We ran r2SCAN+U on RbInUBr6 in P-31c and found that its on-site magnetic moment m_U is 1.98 μ_B.
We ran r2SCAN on GaSrLiP$_2$ in C2/m, no. 12 and found that its hole effective mass along the b axis is 0.26 m0, its hole effective mass at 8 degrees from the crystallographic c direction is 0.66 m0 and its hole effective mass m$_h$* at 8° from the (100) normal is 0.96 m0.
When Sn$_5$Al$_2$Sr$_5$ in C2/m, no. 12 is calculated with r2SCAN, the volume-normalized absorption cross section of a small nanosphere in water (400–700 nm) is 19 μm²/μm³ and the volume-normalized absorption cross section of a small nanosphere in water (700–1350 nm) is 5.8 μm²/μm³.
We ran r2SCAN on Nb$_2$NiCaN$_4$ in Cmcm, no. 63 and found that its Ca 3d partial density of states at the Fermi level per eV per Ca atom is 0.073, its Ni 3d partial density of states at the Fermi level per eV per Ni atom is 0.98, its Nb 4d partial density of states at the Fermi level per eV per Nb atom is 0.26 and its N 2p partial density of states at the Fermi level per eV per N atom is 0.21.
When Sc2ZrIr9 in P4/mmm is calculated with r2SCAN, the worst-axis resistivity scaling figure of merit ρ$_0$ × λ is 8.92 ×10⁻¹⁶ Ω m².
We ran r2SCAN on filled skutterudite Co$_4$LaSb$_{12}$ and found that its net magnetization is 0.18 μB per atom.
We ran r2SCAN on Ta$_2$CuO$_6$ in Immm, no. 71 and found that its shear modulus is 113 GPa, its Young's modulus is 287 GPa, its Poisson ratio (ν) is 0.27, its density is 8.14 g/cm^3, its bulk modulus is 204 GPa and its universal elastic anisotropy (A$_U$) is 0.96.
We ran r2SCAN+rVV10 on Ba4Bi6Se13 in P21/m and found that its average Bader volume per Ba atom is 27.2 Å^3, its average Bader volume per Bi atom is 24.6 Å^3 and its average Bader volume per Se atom is 34.7 Å^3.
When recoil-free γ-ray resonance absorption by tin-119 in SnTaHf$_2$ in P4/mmm, no. 123 is calculated with r2SCAN, the isomer shift at Sn nuclei (CaSnO$_3$ or SnO$_2$ standard) is 1.60 mm/s, the Sn quadrupole splitting is 0.13 mm/s, the EFG tensor eigenvalue V$_{zz}$ for Sn is -1.52 ×10²¹ V/m² and the Sn-site field-gradient asymmetry parameter is 0.00.
When PtPdK$_2$O$_4$ in Amm2, no. 38 is calculated with r2SCAN, the volume per atom is 18.9 Å^3/atom.
We ran r2SCAN+rVV10 on sylvanite AuAgTe$_4$ and found that its reflectivity for light of wavelength 450 nm is 52 %, its reflectivity for light of wavelength 550 nm is 56 %, its reflectivity for light of wavelength 633 nm is 53 % and its reflectivity for light of wavelength 650 nm is 52 %.
When Sb$_3$Te$_2$Se$_2$ in C2/m, no. 12 is calculated with r2SCAN+rVV10, the distance between the nearest antimony and selenium atoms is 2.84 Å and the distance between the nearest antimony and tellurium atoms is 2.96 Å.
We ran r2SCAN on CaCoH3 in Pm-3m and found that its distance between the nearest cobalt and hydrogen atoms is 1.76 Å and its distance between the nearest calcium and hydrogen atoms is 2.49 Å.
We ran r2SCAN+rVV10 on C$_{15}$H$_{17}$CuN$_5$O in P2$_1$, no. 4 and found that its net magnetization is 0.03 μB per atom.
When CoBaP in Cmce, no. 64 is calculated with r2SCAN (remark: metallic, and in good metals electrons carry most of the heat), the Pugh's ratio B/G is 1.93, the P-wave velocity V$_P$ is 4.51 km s⁻¹, the transverse sound velocity is 2.50 km s⁻¹, the mean sound velocity v$_m$ is 2.78 km s⁻¹, the characteristic Debye temperature Θ is 293 K and the amorphous limit of the lattice thermal conductivity is 0.66 W m-1 K-1.
We ran r2SCAN+rVV10 on Pa$_2$La$_2$Se$_7$ in Imm2, no. 44 and found that its net magnetization is 0.18 μB per atom.
We ran r2SCAN on Ga$_2$Cu$_4$LaCa$_2$ in C2/m, no. 12 and found that its density of states at the Fermi level is 0.52 per eV per atom.
We ran r2SCAN on HfTl$_2$Te$_3$O$_{12}$ in R$\bar{3}$m, no. 166 and found that its Bader partial charge averaged over Tl sites is 0.88 e, its Bader partial charge averaged over Hf sites is 2.77 e, its Bader partial charge averaged over Te sites is 3.53 e and its Bader partial charge averaged over O sites is -1.26 e.
We ran r2SCAN+rVV10 on C$_{13}$H$_{12}$ClNO$_2$ in P$\bar{1}$, no. 2 and found that its EFG tensor eigenvalue V$_{zz}$ for N is -9.11 ×10²¹ V/m², its N-site field-gradient asymmetry parameter is 0.12, its magnitude of the N quadrupole coupling constant is 4.50 MHz, its frequency of the uppermost N NQR line is 3.52 MHz, its EFG tensor eigenvalue V$_{zz}$ for Cl is 34.1 ×10²¹ V/m² and its Cl-site field-gradient asymmetry parameter is 0.18.
We ran r2SCAN on Sn$_2$Pd$_8$Se in C2/m, no. 12 and found that its Bader partial charge averaged over Pd sites is -0.19 e, its Bader partial charge averaged over Sn sites is 0.82 e and its Bader partial charge averaged over Se sites is -0.13 e.
We ran r2SCAN+rVV10 on Ba2AuP2 in C2/m and found that its shear modulus is 30.9 GPa, its Young's modulus is 78.5 GPa, its Poisson ratio (ν) is 0.27, its density is 6.49 g/cm^3, its bulk modulus is 56.3 GPa and its universal elastic anisotropy (A$_U$) is 0.32.
We ran r2SCAN+rVV10 on GaSr$_2$TeSe$_5$ in Cmc2$_1$, no. 36 and found that its EFG tensor eigenvalue V$_{zz}$ for Ga is -4.61 ×10²¹ V/m², its Ga-site field-gradient asymmetry parameter is 0.21, its magnitude of the Ga quadrupole coupling constant is 19.0 MHz, its frequency of the uppermost Ga NQR line is 9.59 MHz, its EFG tensor eigenvalue V$_{zz}$ for Te is -52.6 ×10²¹ V/m² and its Te-site field-gradient asymmetry parameter is 0.02.
We ran r2SCAN+rVV10 on UCrTl$_2$Se$_4$ in P2/m, no. 10 and found that its distance between the nearest chromium and selenium atoms is 2.64 Å, its distance between the nearest uranium and selenium atoms is 2.83 Å and its distance between the nearest thallium and selenium atoms is 3.23 Å.
We ran r2SCAN on AgMg$_4$Ba$_5$ in P4/mmm, no. 123 and found that its volume-normalized absorption cross section of a small nanosphere in water (400–700 nm) is 27 μm²/μm³ and its volume-normalized absorption cross section of a small nanosphere in water (700–1350 nm) is 12 μm²/μm³.